Compound, Space group, Case, Functional, Formation enthalpy [eV per atom], measured
alpha-Cs2MoO4, Pnma, -, r²SCAN+rVV10, -2.32, "formation enthalpy = -1514.6 kJ/mol, or -2.2425 eV/atom"
Sn₃Cd₃Lu₂, R-3m, -, r²SCAN+rVV10, -0.35, -
spinel CdY₂Se₄, Fd-3m, -, r²SCAN+rVV10, -1.77, -
alpha-rubidium carbonate, P6₃/mmc, -, r2SCAN meta-GGA, -1.87, "Rb2CO3 (P21/c): formation enthalpy = -270.2 kcal/mol, or -1.953 eV/atom"
PaH₂, Fm-3m, NM calculation, r2SCAN meta-GGA, -0.22, -
CePdN, P4/nmm, -, r2SCAN meta-GGA, -1.11, -
CsK2CuSi4, Ama2, -, DFT (PBEsol), -0.05, -
NbTa₆Ge, Pmm2, -, r2SCAN meta-GGA, -0.14, -
Ta₃Pb₂S₆, R3m, -, vdW-DF-cx, -1.00, -
tungsten thiotetrachloride, P-1, -, r²SCAN+D4, -1.02, -
ZnFe₄Ti₃, Im-3m, -, r2SCAN meta-GGA, -0.13, -
Al₃Cs, I-4m2, -, r2SCAN meta-GGA, -0.01, -
hexagonal GSST (Ge₂Sb₂TeSe₄), -, -, r²SCAN+D4, -0.18, -
BaZn2ThO5, P4/mmm, -, r2SCAN meta-GGA, -2.72, -
Tc₂WTi, F-43m, -, r2SCAN meta-GGA, -0.16, -
PtIrLu₂, P4/mmm, -, r2SCAN meta-GGA, -1.17, -
InCd₂Lu, P4/mmm, -, DFT (PBEsol), -0.30, -
Pb2ZrTiO6, P4mm, -, r2SCAN meta-GGA, -2.62, -
rubidium germanium chloride, R3c, -, r2SCAN meta-GGA, -1.49, -
ThOSe, P4/nmm, -, HSE06 hybrid DFT, -3.12, -
CsNaAg2Te2, I4/mcm, -, r2SCAN meta-GGA, -0.66, -
ThAu₂F₆, P-62m, -, r2SCAN meta-GGA, -2.55, -
Ag₃Pd₂Lu₄La₂, I4/mmm, -, r2SCAN meta-GGA, -0.48, -
In₂SrLi, P4/mmm, -, r²SCAN+rVV10, -0.30, -